hexagonal Hf2GaN (space group P6_3/mmc), Ga_i^×, 32-atom host supercell, chemical potentials taken from the elemental phases by SevenNet-l3i5 (machine-learned potential) -> defect formation energy 0.25 eV
La2ScPd4Si3 (space group P-4m2), neutral La vacancy, 30-atom cell, from the pure elements by r²SCAN -> defect formation energy 3.85 eV
orthorhombic Mg5AuZn2 (space group Fmmm), V_Mg^× (6-fold site), 32-atom host supercell, chemical potentials taken from the elemental phases by GGA-PBEsol -> defect formation energy 0.76 eV
orthorhombic CuSbSe (space group Pnma), V_Cu^×, 24-atom host supercell, chemical potentials taken from the elemental phases by DFT-LDA (remark: doubtful: it includes the strain energy of another functional's geometry) -> defect formation energy 0.27 eV
In7GaSe8, V_In^× (site 1 of 3) in a sheet, 32-atom host supercell, chemical potentials taken from the elemental phases by PET-OMat-S (machine-learned potential) -> defect formation energy 2.54 eV
trigonal TiSi3TaC5 (space group P3m1), V_Ti^×, 40-atom host supercell, chemical potentials taken from the elemental phases by GGA-PBEsol -> defect formation energy 5.95 eV
CaPt2B2C (space group I4/mmm), neutral C vacancy, 30-atom cell, from the pure elements by r²SCAN+SOC (remark: doubtful: it includes the strain energy of another functional's geometry) -> defect formation energy 1.01 eV
monoclinic LiZnCl3 (space group C2/m), Xe_i^×, 30-atom host supercell, chemical potentials taken from the elemental phases by r²SCAN+D3(BJ) -> defect formation energy 2.05 eV
orthorhombic CaInAlS4 (space group Cmcm), In_Al^×, 28-atom host supercell, chemical potentials taken from the elemental phases by DFT-LDA (remark: doubtful: it includes the strain energy of another functional's geometry) -> defect formation energy 1.35 eV
Ge2Bi2STe4 (space group R3m), neutral Ge vacancy (next to 3 Te), 36-atom cell, from the pure elements by SevenNet-l3i5 (machine-learned potential) (remark: doubtful: it includes the strain energy of another functional's geometry) -> defect formation energy 0.28 eV
tetragonal CeNi2P2 (space group I4/mmm), V_Ce^×, 25-atom host supercell, chemical potentials taken from the elemental phases by r²SCAN -> defect formation energy 3.89 eV
Mg4Sn3Ge3O16 (space group P3m1), neutral Mg vacancy (site 1 of 4), 26-atom cell, from the pure elements by HSE (remark: doubtful: it includes the strain energy of another functional's geometry) -> defect formation energy 10.25 eV
hexagonal Hf3C2Sb (space group P6_3/mmc), C_i^×, 36-atom host supercell, chemical potentials taken from the elemental phases by MS0 (remark: doubtful: it includes the strain energy of another functional's geometry) -> defect formation energy 2.17 eV
CoAlSi (space group F-43m), neutral Al-on-Si antisite, 24-atom cell, from the pure elements by SevenNet-l3i5 (machine-learned potential) -> defect formation energy 0.22 eV
rhombohedral Ag3TiF7 (space group R3m), F_i^×, 33-atom host supercell, chemical potentials taken from the elemental phases by HSE (remark: doubtful: it includes the strain energy of another functional's geometry) -> defect formation energy -0.23 eV
monoclinic Tl2Sn2S3 (space group C2/c), Sn_Tl^×, 28-atom host supercell, chemical potentials taken from the elemental phases by GGA-PBEsol -> defect formation energy 0.38 eV
tetragonal Pt2Pd3Cu (space group P4/mmm), N_i^×, 54-atom host supercell, chemical potentials taken from the elemental phases by PET-OMAD-S (machine-learned potential) -> defect formation energy 1.79 eV
monoclinic Sc3In3Ga2N8 (space group Cm), In_Ga^× (6-fold site), 48-atom host supercell, chemical potentials taken from the elemental phases by r²SCAN+D3(BJ)+SOC (remark: doubtful: it includes the strain energy of another functional's geometry) -> defect formation energy 0.24 eV
orthorhombic Cr2TiO4 (space group Fddd), V_Cr^×, 28-atom host supercell, chemical potentials taken from the elemental phases by r²SCAN -> defect formation energy 2.38 eV
hexagonal HfZrPd4In2 (space group P-6m2), V_Pd^× (next to 3 Hf, 3 In, 4 Pd and 1 Zr), 32-atom host supercell, chemical potentials taken from the elemental phases by GGA-PBEsol -> defect formation energy 1.22 eV
In2Al2AsSb3 (space group Cm), neutral As-on-Al antisite (site 2 of 4), 48-atom cell, from the pure elements by HSE (remark: doubtful: it includes the strain energy of another functional's geometry) -> defect formation energy 1.75 eV
tetragonal CrFeCo2 (space group P4/mmm), V_Co^×, 32-atom host supercell, chemical potentials taken from the elemental phases by r²SCAN+rVV10 (remark: doubtful: it includes the strain energy of another functional's geometry) -> defect formation energy 6.24 eV
TiAgCu4 (space group F-43m), neutral Cu vacancy, 24-atom cell, from the pure elements by HSE (remark: doubtful: it includes the strain energy of another functional's geometry) -> defect formation energy 0.72 eV
triclinic Na2B2Se7 (space group P-1), V_B^×, 44-atom host supercell, chemical potentials taken from the elemental phases by r²SCAN+rVV10 (remark: doubtful: it includes the strain energy of another functional's geometry) -> defect formation energy 2.24 eV